First-principles data

Formula & Case & Method & Remark & Log10 of the uptake rate on Ru(0001) over that on HfO2 (150 °C) \\
\hline
bare Ru(0001) versus amorphous HfO2 with 6.7 OH per nm² & initial uptake of HfCl4 after the inhibitor diethyl disulfide (100 Pa; a full layer wherever it stays), precursor at 10 Pa & transition-state theory on rev-vdW-DF2//r²SCAN+rVV10 (no better than guessing on published processes) & this method missed its lab check on sticking probabilities; first steps on ideal surfaces, not a film's selectivity; one patch of a glass that a learned potential made; this approach missed its lab check on selectivity; uptake on HfO2 may be too high; uptake on Ru(0001) is rough & -8.9 \\